Simulation summary

Crystal & System & Method & Remark & Initial-state chemical shift of the Ga 1s binding energy from its mean in the defect-free film [eV] & Ga 1s binding energy shift without final-state effects, relative to the same atom in the absence of the defect [eV] \\
\hline
amorphous Ga-Zn oxide (Ga:Zn = 2:1) & Ga atom (bonded to 4 O; 3.57 Å from the defect) at interstitial H (charge -1; as H on metal; nearest metals Ga at 1.6 Å, Ga at 3.3 Å, Ga at 3.4 Å, Ga at 3.5 Å and Ga at 3.5 Å) & r2SCAN meta-GGA & not checked against measurements; a learned potential made the glass; usually not the lowest form at this charge; without the cell's charged background, about 0.2 eV higher per unit of positive charge; with the core hole its sign may differ & 0.00 & -0.25 \\
amorphous In-Ga-Zn oxide (In:Ga:Zn = 1:2:1) & Ga atom (bonded to 4 O; 2.57 Å from the defect) at an O vacancy holding one H (charge +1; as H on metal; the missing O was bonded to 1 In and 2 Ga; nearest metals Ga at 1.6 Å, Ga at 2.8 Å, In at 2.8 Å, In at 2.9 Å and Zn at 3.2 Å) & r2SCAN meta-GGA & not checked against measurements; a learned potential made the glass; without the cell's charged background, about 0.2 eV higher per unit of positive charge; with the core hole its sign may differ & 0.29 & 0.37 \\
a-InGaO (In:Ga = 1:1) & Ga atom (bonded to 4 O; 3.92 Å from the defect) at an O vacancy holding one H (charge -1; as H on metal; the missing O was bonded to 3 In and 1 Ga; nearest metals Ga at 1.5 Å, In at 2.4 Å, In at 2.4 Å, In at 2.5 Å and Ga at 3.6 Å) & r2SCAN meta-GGA & not checked against measurements; a learned potential made the glass; it may ionize in a larger cell; metals trap two of the electrons, and in HSE06 such forms are almost never as stable as charge +1; without the cell's charged background, about 0.2 eV higher per unit of positive charge; with the core hole its sign may differ & -0.10 & -0.10 \\
a-InGaO (In:Ga = 1:5) & Ga atom (bonded to 4 O; to 5 O without the defect; 2.49 Å from the defect) at an O vacancy (charge +2; the missing O was bonded to 3 Ga; nearest metals Ga at 2.1 Å, Ga at 2.5 Å, Ga at 2.8 Å, Ga at 3.1 Å and Ga at 3.2 Å) & r2SCAN meta-GGA & not checked against measurements; a learned potential made the glass; without the cell's charged background, about 0.2 eV higher per unit of positive charge; with the core hole its sign may differ & 0.05 & 0.08 \\